formula & space group & system & theory & mean isomer shift δ with respect to CaSnO$_3$ or SnO$_2$ [mm/s] \\
\hline
MnSn$_5$Cl$_{12}$ & C2/m, No. 12 & Mössbauer hyperfine parameters of 119Sn & r2SCAN+rVV10 & 4.40 \\
Ir$_2$Sn$_3$ & P6$_3$/mmc, No. 194 & Mössbauer hyperfine parameters of 119Sn & r²SCAN & 1.67 \\
SnHSe$_2$ & Pm, No. 6 & Mössbauer hyperfine parameters of 119Sn & r2SCAN+rVV10 & 2.78 \\
Pt$_{12}$ZnSn$_3$ & P4/mmm, No. 123 & Mössbauer hyperfine parameters of 119Sn & r²SCAN & 1.44 \\
Y2Pd3Sn5 & Cmc21 & 119Sn Mössbauer spectrum & r²SCAN & 1.97 \\
HfMn6Sn6 & P6/mmm & 119Sn Mössbauer spectrum & r²SCAN & 1.83 \\
La4Ni2Sn5 & C2/m & 119Sn Mössbauer spectrum & r²SCAN & 1.91 \\
C$_{16}$H$_8$O$_9$Sn$_3$ & P-1, No. 2 & Mössbauer hyperfine parameters of 119Sn & r2SCAN+rVV10 & 3.26 \\